- Ba2PbGe (space group C2, #5): r2SCAN meta-GGA calculated band gap 0.00 eV
- Mg3ZnSe4 (space group P-43m, #215): DFT-LDA hole mass (harmonic mean over directions) 0.406 m_e, energy of mixing from ZnSe and MgSe in the F-43m structure 13.16 meV/atom